We ran DFT (r2SCAN) on a Zn atom (bonded to 4 O; 3.77 Å from the defect) at interstitial H (charge +1; as a hydroxyl; nearest metals Zn at 2.3 Å, Zn at 2.4 Å, In at 2.5 Å, Zn at 2.5 Å and Zn at 2.6 Å) in amorphous oxide of In and Zn in the atomic ratio 1:2 (remark: such values missed their lab check; a learned potential made the glass) and found that its quadrupole coupling C_Q of ⁶⁷Zn is 31.7 MHz and its field-gradient asymmetry η is 0.41.